Task: estimate the r2SCAN ΔSCF on r2SCAN+rVV10 geometries result for a surface In atom (bonded to 5 O, and to O of the adsorbate; 1.0 Å below the adsorbate-free surface's top heavy atom; one of 2 alike) beside intact adsorbed acetylacetone (enol) on pristine bixbyite-type In2O3(111) (coverage 0.56 per nm²) (remark: its calibration, in a metal, may not carry over; at best metastable, as a reacted form is lower).
Answer: In 3d5/2 core ionization energy (relative to the vacuum level of the surface with no adsorbate, calibrated using one experimental peak) 449.45 eV